DFT results

Mg4CdTe5 [I-4m2, no. 119]; HSE06+D3; formation energy from the elements: -0.9 eV atom⁻¹
Ba3HfO5 [Amm2, no. 38]; r2SCAN; bulk modulus B0: 103 GPa
Sc2Ni12Ge7 [P-6, no. 174]; r2SCAN; formation energy from the elements: -0.5 eV atom⁻¹
NiRu3Pt3 [Pnma, no. 62]; r2SCAN; crystal density: 16.06 g cm⁻³; cohesion energy: 5.82 eV atom⁻¹; DOS at the Fermi level: 0.85 per eV per atom